First-principles data

Task: estimate the MACE-MPA-0 (machine-learned potential) result for CrMn2AlB4 [Pmmm] (remark: without LO-TO splitting).
Answer: top optical phonon 889 cm⁻¹

Q: What does DFT (r2SCAN) give for Sn4AgAu [Fd-3m]?
A: The energy of formation is 0.05 eV per atom.